Simulation summary

## CuZnScS3 in R3m
r2SCAN meta-GGA results
mass density: 4.02 g/cc
E_compound − E_competing phases: 13 meV atom⁻¹
cohesive energy (E_coh): 4.35 eV per atom

## V3W13SnAs in P4mm, tetragonal
r2SCAN meta-GGA results
mass density: 16.16 g/cc
E_compound − E_competing phases: 132 meV atom⁻¹
cohesive energy (E_coh): 6.86 eV per atom
density of states at the Fermi energy: 0.53 per eV per atom

## HfAuGa in P63mc
r2SCAN meta-GGA results
mass density: 13.52 g/cc
E_compound − E_competing phases: -38 meV atom⁻¹
cohesive energy (E_coh): 4.79 eV per atom
density of states at the Fermi energy: 0.25 per eV per atom

## Ba3Y2Zr2Si16N28 in Cm, monoclinic
r2SCAN meta-GGA results
mass density: 4.43 g/cc
E_compound − E_competing phases: 38 meV atom⁻¹
cohesive energy (E_coh): 6.01 eV per atom

## LaPd2Ga3 in P6/mmm, hexagonal
r2SCAN meta-GGA results
mass density: 8.47 g/cc
E_compound − E_competing phases: 19 meV atom⁻¹
cohesive energy (E_coh): 4.24 eV per atom
density of states at the Fermi energy: 0.38 per eV per atom

## Sr2BN2F in Pnma
r2SCAN meta-GGA results
mass density: 3.89 g/cc
E_compound − E_competing phases: 40 meV atom⁻¹
cohesive energy (E_coh): 5.38 eV per atom
lab value: Sr2BN2F (orthorhombic): density = 3.933 g/cm³ (X-ray density)

## CeThO4 in R-3m, rhombohedral
r2SCAN meta-GGA results
mass density: 8.59 g/cc
E_compound − E_competing phases: 7 meV atom⁻¹
cohesive energy (E_coh): 7.50 eV per atom

## RbSc13Ti6S32 in P2/m, monoclinic
DFT (PBEsol) results
mass density: 2.66 g/cc
E_compound − E_competing phases: 29 meV atom⁻¹

## CaSnAs in P4/nmm
r2SCAN+rVV10 results
mass density: 4.84 g/cc
E_compound − E_competing phases: -13 meV atom⁻¹
cohesive energy (E_coh): 3.79 eV per atom
density of states at the Fermi energy: 0.24 per eV per atom

## Pt5Hg3 in P4/mmm, tetragonal
r2SCAN meta-GGA results
mass density: 19.28 g/cc
E_compound − E_competing phases: 100 meV atom⁻¹
cohesive energy (E_coh): 3.70 eV per atom
density of states at the Fermi energy: 0.84 per eV per atom

## Ti3CuC2 in P63/mmc
r2SCAN meta-GGA results
mass density: 5.32 g/cc
E_compound − E_competing phases: 94 meV atom⁻¹
cohesive energy (E_coh): 6.19 eV per atom
density of states at the Fermi energy: 0.60 per eV per atom

## LuYO3 in P63/mmc
r2SCAN meta-GGA results
mass density: 7.08 g/cc
E_compound − E_competing phases: 75 meV atom⁻¹
cohesive energy (E_coh): 7.18 eV per atom

## ThNi3 in Cmcm, orthorhombic
r2SCAN+rVV10 results
mass density: 10.90 g/cc
E_compound − E_competing phases: 138 meV atom⁻¹
cohesive energy (E_coh): 5.51 eV per atom
density of states at the Fermi energy: 0.55 per eV per atom

## CuMn2AlO6 in P1
r2SCAN+U results
mass density: 5.15 g/cc
E_compound − E_competing phases: 33 meV atom⁻¹

## Mg5Zn2NiO8 in P4/mmm, tetragonal
r2SCAN+U results
mass density: 4.85 g/cc
E_compound − E_competing phases: 25 meV atom⁻¹

## PtSbI in P21/m
r2SCAN+rVV10 results
mass density: 8.48 g/cc
E_compound − E_competing phases: 41 meV atom⁻¹
cohesive energy (E_coh): 3.79 eV per atom

## Co2SiP in C2/m, monoclinic
r2SCAN meta-GGA results
mass density: 6.35 g/cc
E_compound − E_competing phases: 161 meV atom⁻¹
cohesive energy (E_coh): 4.73 eV per atom
density of states at the Fermi energy: 0.31 per eV per atom

## CsTa4Te6 in P-1, triclinic
r2SCAN+rVV10 results
mass density: 7.45 g/cc
E_compound − E_competing phases: 6 meV atom⁻¹
cohesive energy (E_coh): 5.02 eV per atom
density of states at the Fermi energy: 0.28 per eV per atom

## ZrAuCd in Pnma, orthorhombic
r2SCAN meta-GGA results
mass density: 11.00 g/cc
cohesive energy (E_coh): 3.73 eV per atom
density of states at the Fermi energy: 0.52 per eV per atom

## Cs3AuI2 in P4/mmm, tetragonal
r2SCAN+rVV10 results
mass density: 5.38 g/cc
E_compound − E_competing phases: 14 meV atom⁻¹
cohesive energy (E_coh): 2.79 eV per atom

## Ba5CuAs3 in P63/mcm
vdW-DF-cx results
mass density: 5.48 g/cc

## Li2HfO3 in C2/c, monoclinic
r2SCAN meta-GGA results
mass density: 6.69 g/cc
E_compound − E_competing phases: -23 meV atom⁻¹
cohesive energy (E_coh): 6.01 eV per atom
lab value: Li2HfO3 (Cc): density = 6.54 g/cm³ (directly measured, not X-ray density)

## A15 Mo3Si in Pm-3n
r2SCAN meta-GGA results
mass density: 9.00 g/cc
E_compound − E_competing phases: -64 meV atom⁻¹
cohesive energy (E_coh): 5.71 eV per atom
density of states at the Fermi energy: 0.44 per eV per atom
lab value: density = 8.97 g/cm³ (A15, X-ray)

## FeNiAl2 in Fm-3m, cubic
r2SCAN meta-GGA results
mass density: 5.91 g/cc
E_compound − E_competing phases: 37 meV atom⁻¹
cohesive energy (E_coh): 4.57 eV per atom
density of states at the Fermi energy: 0.31 per eV per atom